DFT results

We ran DFT (PBEsol) on the V_Na (q = 0) defect (next to 6 Se) in HNaSeZn (R-3m, #166) (32-site supercell) and found that its calculated widest gap near the Fermi level is 2.101 eV and its calculated gap between filled and empty levels is 0.000 eV.

When Cd substituting for Cu in Ag7Cu2 (R-3) (1 in 8) is calculated with hybrid DFT (HSE06) (remark: doubtful), the density of states within about 0.4 eV of the Fermi level is 0.207 states/eV per atom.

When a neutral Sr vacancy in Sr2Pt3AgAl4 (P-4m2) (30-atom cell) is calculated with rev-vdW-DF2, the density of states within about 0.4 eV of the Fermi level is 0.504 states/eV per atom.

When the Pt_Ag defect in Ag (Fm-3m, #225) (3.7% Pt doping) is calculated with DFT (PBEsol) (remark: doubtful), the density of states within about 0.4 eV of the Fermi level is 0.335 states/eV per atom.

When the Cd_Al defect in Ag2Al2Zn3 (C2/m, #12) (1 out of 8) is calculated with r2SCAN+D4, the density of states within about 0.4 eV of the Fermi level is 0.298 states/eV per atom.

We ran PBEsol+DMFT on Ag substituting for Rh in RhAl5 (I4/mcm) (12.5% Ag) and found that its largest lasting moment of a d shell in the paramagnet is 0.014 μB and its largest instantaneous moment of a d shell is 1.112 μB.

When the V_F (q = 0) defect (next to 1 Na and 1 Nb) in Cs2F5NaNbO (I4mm, #107) (30-site supercell) is calculated with DFT (LDA) (remark: doubtful: the average over energy may be far from the value at the Fermi level itself, and can even change the other way), the density of states within about 0.4 eV of the Fermi level is 0.362 states/eV per atom.

When the Al_Ge defect (site 3 of 7) in Ge7Si2Sn3 (Cm, #8) (1 out of 21) is calculated with DFT (r2SCAN), the density of states within about 0.4 eV of the Fermi level is 0.117 states/eV per atom.